Calculated properties

FePt₃Cu₂ (Cmmm, #65); PBEsol; electronic DOS in a window of about ±0.4 eV centered on the Fermi energy: 0.719 states/eV per atom; spin polarization near the Fermi level: -25.64 %; modulus of rigidity (Hill average): 76.18 GPa; VRH-averaged elastic modulus E: 205.1 GPa; max. atomic spin moment ms: 3.129 μB; ν_VRH: 0.346
fergusonite LuNbO₄; MS-PBEl (remark: doubtful: it includes the strain energy of another functional's geometry); E_f: -3.10 eV/atom
Y₄CN (Imma, #74), (110)-oriented surface, 10.0 Å film; TM (remark: doubtful: it includes the strain energy of another functional's geometry); surface energy per unit area: 1.13 J m⁻²
MnTe₂S₆ (C2/m, #12), neutral interstitial F atom (Fᵢ), 27-atom cell; PBEsol+DMFT; maximum long-time d-shell magnetic moment in the paramagnetic phase: 4.031 μB; largest unscreened (instantaneous) d-shell local moment: 4.143 μB
RuO₂ (C2/m, #12), (100)-oriented surface, 20.7 Å film; r2SCAN+rVV10; surface energy per unit area: 1.52 J m⁻²
La3RhAl3Sn2 (P31m), In substituting for Sn, 1 in 6; HSE06 (remark: doubtful: it includes the strain energy of another functional's geometry); substitution energy: 0.60 eV
Mn₂CoSn (F-43m, #216), (110)-oriented surface, 8.4 Å film; LDA (remark: doubtful: the cells may be in different spin or electronic states, so their differences needn't come from the stated change); electronic DOS in a window of about ±0.2 eV centered on the Fermi energy: 1.078 states/eV per atom; spin polarization near the Fermi level: -21.56 %; max. atomic spin moment ms: 3.541 μB
C1b NiMnSb, substitutional Cu impurity at the Ni site (Cu_{Ni}), 1 in 8; PBEsol; electronic DOS in a window of about ±0.4 eV centered on the Fermi energy: 0.312 states/eV per atom; spin polarization near the Fermi level: 48.87 %; M_tot per cell: 32.99 μB; max. atomic spin moment ms: 3.713 μB
MgCu2SiSe3Te (Cm), (010) surface, 12.2 Å film; r2SCAN+SOC; ionization potential: 5.54 eV
AgCuHgGeSe₄ (I-4, #82), neutral vacancy on the Ge sublattice (V_{Ge}), 32-atom cell; HSE06; calculated max. energy gap near EF: 0.614 eV; calculated HOMO-LUMO energy gap ΔEHL: 0.000 eV
BaCa3Ge2 (Pmc21), (010) surface, 9.0 Å film; PET-OMAD-S (machine-learned potential); surface energy per unit area: 0.60 J m⁻²
Be₂Zn₃SSe₄ (I-4m2, #119), (100)-oriented surface, 3.8 Å film; r2SCAN; surface energy per unit area: 0.34 J m⁻²
YAgS₂ (C2/m, #12), neutral vacancy on the Ag sublattice (V_{Ag}), 32-atom cell; TM; calculated max. energy gap near EF: 2.155 eV; calculated HOMO-LUMO energy gap ΔEHL: 0.000 eV
Zr3Si3N8 (R3), O substituting for N (next to 3 Zr), 1 in 16; PBEsol; substitution energy: -1.74 eV
Ba₂AgSbO₆ (I4/m, #87); HSE06; a: 5.584 angstrom; unit-cell parameter c: 9.305 angstrom; theoretical density: 6.870 g/cc; mean distance to the closest neighbouring atom: 2.141 angstrom; minimum atomic pair distance r_min: 1.926 angstrom
Ba₆Pt₂PdAu (R3, #146); r2SCAN; a: 7.908 angstrom; unit-cell parameter c: 22.43 angstrom